Simulation summary

Task: estimate the r2SCAN+rVV10 result for monoclinic ordered Rb0.5K0.5PuCl4 (P2/m).
Answer: nearest neighbours (Pu–Cl) 2.65 Å, nearest neighbours (K–Cl) 3.06 Å and nearest neighbours (Rb–Cl) 3.17 Å

Task: estimate the r2SCAN+rVV10 result for orthorhombic C6H4Cu2N2S2 (Ama2).
Answer: nearest neighbours (C–H) 1.08 Å, nearest neighbours (C–N) 1.17 Å, nearest neighbours (C–C) 1.38 Å, nearest neighbours (C–S) 1.64 Å and nearest neighbours (Cu–N) 1.87 Å

Task: estimate the r2SCAN result for monoclinic YFeAl4 (P2_1/m).
Answer: nearest neighbours (Fe–Al) 2.34 Å, nearest neighbours (Al–Al) 2.55 Å and nearest neighbours (Y–Al) 3.01 Å

Q: What does r2SCAN+rVV10 give for rhombohedral LaIn4SnS8 (R3m)?
A: The nearest neighbours (In–S) is 2.55 Å, the nearest neighbours (Sn–S) is 2.61 Å and the nearest neighbours (La–S) is 2.91 Å.

Task: estimate the r2SCAN result for tetragonal La2MgCu4Ga3 (P-4m2).
Answer: nearest neighbours (Cu–Ga) 2.41 Å, nearest neighbours (Mg–Cu) 2.56 Å and nearest neighbours (La–Cu) 3.19 Å

Task: estimate the r2SCAN+U result for Ca2CoNpO6 (P21/c).
Answer: nearest neighbours (Np–O) 2.06 Å, nearest neighbours (Co–O) 2.09 Å and nearest neighbours (Ca–O) 2.34 Å

Q: What does r2SCAN give for La2Ni4AlSi3 (P-4m2)?
A: The nearest neighbours (Ni–Si) is 2.36 Å, the nearest neighbours (Ni–Al) is 2.42 Å and the nearest neighbours (La–Ni) is 3.12 Å.

Task: estimate the r2SCAN result for tetragonal Zr5NbRh4 (P4/mmm).
Answer: nearest neighbours (Zr–Rh) 2.80 Å and nearest neighbours (Zr–Nb) 2.94 Å

Q: What does r2SCAN give for tetragonal Ca2AgAu7 (P-4m2)?
A: The nearest neighbours (Au–Au) is 2.67 Å, the nearest neighbours (Ag–Au) is 2.82 Å and the nearest neighbours (Ca–Au) is 3.10 Å.

Q: What does r2SCAN give for orthorhombic YScPdGa (Amm2)?
A: The nearest neighbours (Pd–Ga) is 2.74 Å, the nearest neighbours (Sc–Pd) is 2.86 Å and the nearest neighbours (Y–Pd) is 2.94 Å.

Q: What does r2SCAN give for orthorhombic NiPt5 (Cmmm)?
A: The nearest neighbours (Ni–Pt) is 2.61 Å and the nearest neighbours (Pt–Pt) is 2.70 Å.

Task: estimate the r2SCAN+rVV10 result for Rb3Ge2Cl7 (I4/mmm).
Answer: nearest neighbours (Ge–Cl) 2.59 Å and nearest neighbours (Rb–Cl) 3.22 Å

Task: estimate the r2SCAN+rVV10 result for monoclinic Cs2NbTeS2 (C2/m).
Answer: nearest neighbours (Nb–S) 2.27 Å, nearest neighbours (Nb–Te) 2.63 Å and nearest neighbours (Cs–S) 3.49 Å

Task: estimate the r2SCAN result for tetragonal Sc2TeO6 (scandium tellurate) (P4_2/mnm).
Answer: nearest neighbours (Te–O) 1.92 Å and nearest neighbours (Sc–O) 2.09 Å

Q: What does r2SCAN give for monoclinic La5Ga2Sn5 (C2/m)?
A: The nearest neighbours (Ga–Sn) is 2.67 Å, the nearest neighbours (Sn–Sn) is 3.07 Å, the nearest neighbours (La–Ga) is 3.24 Å and the nearest neighbours (La–Sn) is 3.27 Å.

Task: estimate the r2SCAN result for La2ScAu3Ge4 (P-4m2).
Answer: nearest neighbours (Au–Ge) 2.55 Å, nearest neighbours (Sc–Ge) 2.72 Å and nearest neighbours (La–Au) 3.37 Å

Task: estimate the r2SCAN result for orthorhombic ordered Ta0.75Nb0.25Mo2 (Immm).
Answer: nearest neighbours (Mo–Mo) 2.72 Å, nearest neighbours (Ta–Mo) 2.78 Å and nearest neighbours (Nb–Mo) 2.79 Å

Task: estimate the r2SCAN result for θ-dinickel silicide (P6_3/mmc).
Answer: nearest neighbours (Ni–Si) 2.23 Å and nearest neighbours (Ni–Ni) 2.46 Å

Q: What does r2SCAN give for Li2AcInO4 (I-42m)?
A: The nearest neighbours (Li–O) is 2.04 Å, the nearest neighbours (In–O) is 2.07 Å and the nearest neighbours (Ac–O) is 2.50 Å.

Task: estimate the r2SCAN result for orthorhombic BaPd2Zn5 (Immm).
Answer: nearest neighbours (Pd–Zn) 2.46 Å and nearest neighbours (Ba–Pd) 3.35 Å

Q: What does r2SCAN+rVV10 give for cubic Sr3SbCl3 (Pm-3m)?
A: The nearest neighbours (Sr–Cl) is 3.12 Å and the nearest neighbours (Sr–Sb) is 3.12 Å.

Q: What does r2SCAN give for tetragonal TbV4Fe8 (I4/mmm)?
A: The nearest neighbours (Fe–Fe) is 2.37 Å, the nearest neighbours (V–V) is 2.45 Å and the nearest neighbours (Tb–Fe) is 3.08 Å.

Q: What does r2SCAN give for cubic La7Hf (Fm-3m)?
A: The nearest neighbours (La–Hf) is 3.65 Å and the nearest neighbours (La–La) is 3.65 Å.

Q: What does r2SCAN+U give for monoclinic SrCuAs2O7 (P2_1/c)?
A: The nearest neighbours (As–O) is 1.65 Å, the nearest neighbours (Cu–O) is 1.92 Å and the nearest neighbours (Sr–O) is 2.51 Å.

Q: What does r2SCAN give for La3Pd4P4 (Immm)?
A: The nearest neighbours (P–P) is 2.31 Å, the nearest neighbours (Pd–P) is 2.40 Å, the nearest neighbours (La–Pd) is 3.13 Å and the nearest neighbours (La–P) is 3.15 Å.

Q: What does r2SCAN give for orthorhombic WAlGe (Fdd2)?
A: The nearest neighbours (Al–Ge) is 2.59 Å and the nearest neighbours (W–Al) is 2.62 Å.

Q: What does r2SCAN give for monoclinic La4RuRh (C2/c)?
A: The nearest neighbours (La–Ru) is 2.61 Å and the nearest neighbours (La–Rh) is 2.80 Å.

Task: estimate the r2SCAN result for trigonal CsSnIO6 (P312).
Answer: nearest neighbours (I–O) 1.90 Å, nearest neighbours (Sn–O) 2.08 Å and nearest neighbours (Cs–O) 3.07 Å

Q: What does r2SCAN+rVV10 give for triclinic Ti7Te12 (P-1)?
A: The nearest neighbours (Ti–Te) is 2.73 Å.

Task: estimate the r2SCAN result for monoclinic Ho2OsGe2 (C2/m).
Answer: nearest neighbours (Os–Ge) 2.45 Å and nearest neighbours (Ho–Ge) 2.88 Å

Q: What does r2SCAN give for Be4WO7 (F-43m)?
A: The nearest neighbours (Be–O) is 1.63 Å and the nearest neighbours (W–O) is 1.92 Å.

Q: What does r2SCAN give for orthorhombic Sr2ZnO3 (Immm)?
A: The nearest neighbours (Zn–O) is 1.99 Å and the nearest neighbours (Sr–O) is 2.50 Å.